{"formula": "interstitial P in the Rh(100) subsurface", "case": "1.7 P atoms/nm², most stable site 2.15 to 4.3 Å deep", "xc": "rev-vdW-DF2", "remark": "a host atom moved far off its site", "P local vibrational mode (LVM) frequency, lowest of three, host frozen [cm-1]": 320, "frequency ν of the second stiffest of the three localized P modes with the host held fixed [cm-1]": 321, "vibrational wavenumber of P in the frozen host (highest of its three modes) [cm-1]": 447}
{"formula": "P occupying a subsurface interstitial site under the tetragonal MoSi2(110) surface with mixed Mo/Si termination", "case": "1.9 P atoms/nm², most stable site 2.15 to 4.3 Å deep", "xc": "rev-vdW-DF2", "remark": "metastable, as a structure with a displaced host atom lies over 1 eV lower", "P local vibrational mode (LVM) frequency, lowest of three, host frozen [cm-1]": 201, "frequency ν of the second stiffest of the three localized P modes with the host held fixed [cm-1]": 332, "vibrational wavenumber of P in the frozen host (highest of its three modes) [cm-1]": 570}